Simulation summary

| Crystal | Symmetry | Method | Result |
|---|---|---|---|
| Au3InBi2 | Cmcm | PET-OMat-S (machine-learned potential) | shear modulus (VRH average) 13.64 GPa; Young's modulus (Voigt–Reuss–Hill average) 38.34 GPa; Poisson's ratio from the Hill-averaged bulk and shear moduli 0.406; longitudinal wave speed c_L in a polycrystal 2.649 km/s; v_t (polycrystal) 1.054 km/s; Debye temperature from elastic constants 121.0 K |
| Fe4Pt3Ni | #123 | EAM (force field) | shear modulus (VRH average) 50.07 GPa; Young's modulus (Voigt–Reuss–Hill average) 138.0 GPa; stiffness matrix element C11 284.5 GPa; stiffness matrix element C12 135.4 GPa; stiffness matrix element C13 179.4 GPa; stiffness matrix element C33 184.0 GPa |